DFT results

compound	system	method	remark	ionic polarization from formal charges [μC/cm²]
rutile TiO2 supercell (8 formula units) containing 1 oxygen vacancy and 2 Y substituting for Ti	lowest-energy configuration found, (101) film coherently strained to MoO2, space group P1, ideal rutile axes	GGA-PBEsol	not checked against measurements; the film keeps a shear from its dopants' order; undoped rutile TiO2 comes out much too soft; includes local shifts around the defects	10.1
Ruddlesden-Popper Sr4Ti3O10 supercell (2 f.u.) containing 1 La and 1 Na on the Sr sublattice	lowest-energy arrangement found, stress-free, space group P1, axes of the ideal Ruddlesden-Popper cell with a ≤ b	DFT-LDA	not checked against measurements; the Ruddlesden-Popper cell can't hold tilts that may lower it; the cell is polar, so this may be a frozen ferroelectric's response; includes local shifts around the defects	4.1
(Ca, Zr) co-substituted perovskite SrTiO3 (1 Ca on Sr sites and 1 Zr on Ti sites per 8 formula units)	P1, one SQS, σij = 0, pseudocubic frame with a ≤ b ≤ c	GGA-PBEsol	not checked against measurements; the perovskite cell's tilts and polarity may come from its cation order; the cell is polar, so this may be a frozen ferroelectric's response; omits the quantum motion that keeps real SrTiO3 non-polar; includes local shifts around the defects	18.5
anatase TiO2:Ga,V (1 Ga and 1 V at Ti sites, 16-formula-unit cell)	most stable configuration found, fully relaxed cell, P1 symmetry, ideal anatase axes with a ≤ b	r2SCAN+rVV10	not checked against measurements; the cell is polar, so this may be a frozen ferroelectric's response; includes local shifts around the defects	4.2
CaTiO3 perovskite (1 Sc replacing Ti, 1 H interstitial, 8-f.u. cell)	stress-free P1 cell, most stable ordering found, pseudocubic frame with a ≤ b ≤ c	r2SCAN+rVV10	not checked against measurements; the cell is polar, so this may be a frozen ferroelectric's response; includes local shifts around the defects	9.7